- α-cristobalite SiO₂(101) slab terminated by 4.9 single Si–OH groups per nm² of surface, etch step (*CH2)SiF3 + HF(g) → *CH3 + SiF4(g) (HF breaking the last Si-C back bond), 1.63 nm² slab model: transition-state theory on HSE06-D3(BJ)//r²SCAN+rVV10 (remark: r2SCAN+rVV10 missed its lab check on barriers) log10 of the reaction rate per free site in s⁻¹ from the gas phase at 1 Torr and 25 °C -20.8, log10 of the reaction rate per free site in s⁻¹ from the gas phase at 1 Torr and 250 °C -11.0, log10 of the reaction rate per free site in s⁻¹ from the gas phase at 1 Torr and 600 °C -5.7, log10 k (k in s⁻¹, reaction from the adsorbed state, 25 °C) -20.0, log10 k (k in s⁻¹, reaction from the adsorbed state, 250 °C) -6.3, log10 k (k in s⁻¹, reaction from the adsorbed state, 600 °C) 1.0